DFT results

Compound	Space group	Case	Method	Remark	³³S Fermi contact hyperfine coupling [MHz]	b(³³S) [A∥ = a + 2b] [MHz]
wurtzite ZnO	P63mc	S on O's site, charge +1, spin 1/2, about C1 symmetry, nucleus: S with 4 Zn at 2.26 to 2.28 Å, part of the defect and with the most spin	DD-PBE0 on HSE06 geometries	this charge is never the stable one; not fully relaxed; probably depends on the cell's size; sensitive to the k-mesh; the isotropic part lacks core polarization	3.42	30.2
4H-SiC	P63mc	S on C's site next to a vacancy of Si, 4H polytype, charge +1, spin 3/2, on the hexagonal site of Si and the quasi-cubic site of C, about Cs symmetry, nucleus: S with 3 Si at 2.19 to 2.20 Å, part of the defect, 3.01 Å from the atom with the most spin	HSE06 hybrid DFT	a state with opposed spins is lower; the ground state is unsure; the isotropic part lacks core polarization	27.8	2.42
alpha-quartz silicon dioxide	-	nearest-neighbor B_Si–S_O pair, charge 0, spin 1/2, about C1 symmetry, nucleus: S with 1 Si at 2.09 Å, part of the defect and with the most spin	PBEsol on HSE06 geometries	the isotropic part lacks core polarization	11.2	78.6
gallium(III) nitride (GaN)	-	nearest-neighbor Fe_Ga–S_N pair, charge +1, spin 5/2, about C3v symmetry, nucleus: S with 3 Ga at 2.26 Å and 1 Fe at 2.29 Å, part of the defect, 2.29 Å from the atom with the most spin	HSE06 hybrid DFT	the isotropic part lacks core polarization	11.9	2.05
aluminum nitride (AlN)	-	nearest-neighbor Hf_Al–S_N pair, charge 0, spin 1, about C3v symmetry, nucleus: S with 3 Al at 2.19 Å and 1 Hf at 2.40 Å, part of the defect, 2.4 Å from the atom with the most spin	r²SCAN on HSE06 geometries	the isotropic part lacks core polarization	-14.0	-0.66
beta-gallia	-	nearest-neighbor Fe_Ga–S_O pair, charge 0, spin 5/2, on the O site with 3 Ga at a mean 1.91 Å and the Ga site with 6 O at a mean 2.00 Å, about C1 symmetry, nucleus: S with 2 Ga at 2.18 to 2.28 Å and 1 Fe at 2.31 Å, part of the defect, 2.31 Å from the atom with the most spin	HSE06 hybrid DFT	the isotropic part lacks core polarization	6.74	2.55
monoclinic hafnium dioxide	P21/c, monoclinic	nearest-neighbor S_O–Cu_i pair, charge 0, spin 1/2, on the O site with 3 Hf at a mean 2.08 Å, about C1 symmetry, nucleus: S with 1 Cu at 2.20 Å and 3 Hf at 2.42 to 2.54 Å, part of the defect, 2.2 Å from the atom with the most spin	r²SCAN on HSE06 geometries	this charge is never the stable one; the isotropic part lacks core polarization	2.84	0.90
diamond cubic Si	Fd-3m	N on Si's site next to S on Si's site, charge 0, spin 1/2, about C3v symmetry, nucleus: S with 3 Si at 2.31 Å, part of the defect, 2.31 Å from the atom with the most spin	HSE06 hybrid DFT	the cell is far too small for this state; sensitive to the k-mesh; the isotropic part lacks core polarization	137	1.35